First-principles data

| Crystal | Symmetry | Case | Method | Remark | Result |
|---|---|---|---|---|---|
| AgPt | P3m1, no. 156 | (4+4) SL | GGA-PBE | - | average DOS within approximately ±0.4 eV of the Fermi level 0.834 states/eV per atom |
| Bi₂SeTe₂ | - | two-dimensional crystal, two monolayers in the same orientation, tellurium above bismuth | GGA-PBEsol | - | calculated energy gap 0.58 eV |
| Lu₂Au₂SnGe | P3m1, no. 156 | (2+2) SL | LDA | - | formation energy from the elements -0.82 eV per atom |
| MoAlN₂ | P3m1, no. 156 | - | SevenNet-l3i5 (machine-learned potential) | - | bulk elastic modulus 220 GPa |
| Cu6PdRhN2 | P4/mmm | 1 + 1 superlattice | GGA-PBE | doubtful | average DOS within approximately ±0.4 eV of the Fermi level 0.417 states/eV per atom |
| PtPdTe₂Se₂ | P2/m, no. 10 | (1+1) SL | PET-MAD-S 1.6 (machine-learned potential) | - | formation energy from the elements -0.40 eV per atom |
| LaYBr₃Cl₃ | P6̄, no. 174 | (1+1) SL | MACE-MPA-0 (machine-learned potential) | - | bulk elastic modulus 26 GPa |
| AgYF₄ | R3̄m, no. 166 | - | LDA | - | formation energy from the elements -3.35 eV per atom |
| MgZnSe₂ | Pmc2₁, no. 26 | (3+3) SL | BLYP+D3 | - | me* 0.16 mₑ |
| MgZnO₂ | P3m1, no. 156 | (1+1) SL | rigid-ion Morse (force field) | - | atomic volume 11.8 Å^3/atom |
| FeNiSeTe | P3m1, no. 156 | (1+1) SL | GGA-PBE | - | net magnetization 0.54 μB per atom |
| Zn₂SeS | P3m1, no. 156 | (2+2) SL | GGA-PBE | - | harmonic mean of the directional hole effective masses 0.328 mₑ |
| WGeSi | I4mm | - | PET-OMAD-S (machine-learned potential) | - | atomic volume 14.1 Å^3/atom |
| MoSSe | - | two-dimensional crystal, two monolayers in the same orientation, selenium above molybdenum | PBE+D3(BJ) | - | interlayer binding energy Eb of the two sheets 0.512 J/m^2 |
| LaYAl₂O₆ | R3̄, no. 148 | (2+2) SL | GGA-PBEsol | doubtful | harmonic mean of the directional hole effective masses 1.043 mₑ |
| MoTe₂ | - | two-dimensional crystal | HSE06@PBE | doubtful: the step to a band edge, which was taken from another method's bands, may not hold here | calculated Eg (direct) 1.739 eV |